We ran LC-ωPBE-D3(BJ)/SMD//B3LYP-D4 with no outer waters and a literature proton hydration energy on H⁺ release from aqueous [CdF(H<sub>2</sub>O)<sub>5</sub>]⁺ with elimination of H<sub>2</sub>O to form dissolved [CdF(OH)(H<sub>2</sub>O)<sub>3</sub>] (remark: the same calculation in ωB97M-V/SMD missed its lab check; the method's mean absolute error on like measurements is 4.1 log units; a structure keeps a stray imaginary mode) and found that its pKa at 25 °C is 11.7. When tetragonal (P42/nmc) ZrO<sub>2</sub>:Al,F with Al at a cation-site fraction of 3.12% and F at an anion-site fraction of 1.56% (unstressed, disorder represented by a single Zr<sub>31</sub>AlO<sub>63</sub>F quasirandom cell) is calculated with r2SCAN+rVV10, the effective coordination number of F is 1.1 and the mean bond length of F is 1.920 Å.